Calculated properties

Within r2SCAN+D3(BJ)-ATM, Cd1 Mg1 S3 Zn1 [Cm] is found to have a theoretical energy band gap of 2.60 eV.
Within PBEsol, As2 Y1 Zr1 [R-3m] (on the lattice of YZrP2) is found to have a lowest optical phonon frequency at Γ (imaginary shown as negative) of 166.8 cm^-1.